Computed values

With DFT-PBEsol, we obtain for NaYbSe2 (P6_3/mmc, No. 194) a direction-averaged hole mass m_h (harmonic mean) of 0.412 m₀.
With DFT (r2SCAN), we obtain for BiNbO4 (Cmc2_1, No. 36) a direction-averaged hole mass m_h (harmonic mean) of 1.474 m₀ and a median optical excitation energy of 6.188 eV.
Calculations on Rb2Al2BiAsH2 (Pc) (2 + 2 superlattice) with DFT-PBEsol (remark: doubtful) yield a direction-averaged hole mass m_h (harmonic mean) of 0.231 m₀.
With DFT (r2SCAN), we obtain for scheelite-type BaMoO4 (I41/a) (remark: doubtful) a direction-averaged hole mass m_h (harmonic mean) of 3.232 m₀.
Calculations on CsKRbAu3As2 (R-3m, No. 166) (SL with (m, n) = (2, 2)) with DFT-PBEsol (remark: doubtful) yield a direction-averaged hole mass m_h (harmonic mean) of 0.522 m₀.
Calculations on Ga3P2As (I-4m2, No. 119) with DFT (r2SCAN) yield a direction-averaged hole mass m_h (harmonic mean) of 0.194 m₀.
Calculations on Rb2ZrI3Br3 (R-3m, No. 166) (SL with (m, n) = (2, 2)) with DFT-PBEsol (remark: doubtful) yield a direction-averaged hole mass m_h (harmonic mean) of 0.743 m₀.
With WC, we obtain for 2H-CuGaO2 (P6_3/mmc, No. 194) (remark: doubtful) a direction-averaged hole mass m_h (harmonic mean) of 3.285 m₀.